{"formula": "rhombohedral In2Al5As6P", "sg": "R3m", "xc": "DFT-r2SCAN", "harmonic average of the effective mass of holes over crystal directions [m0]": 0.296}
{"formula": "C4H14Br2CoN2O6", "sg": "P21/c", "xc": "DFT-HSE06", "remark": "doubtful", "harmonic average of the effective mass of holes over crystal directions [m0]": 2.692}
{"formula": "trigonal Ba2SrZr2SnO9", "sg": "P-3m1", "xc": "DFT-r2SCAN", "remark": "doubtful", "harmonic average of the effective mass of holes over crystal directions [m0]": 1.230}
{"formula": "trigonal CsRbPtC2", "sg": "P3m1", "xc": "DFT-r2SCAN", "remark": "doubtful", "harmonic average of the effective mass of holes over crystal directions [m0]": 0.368}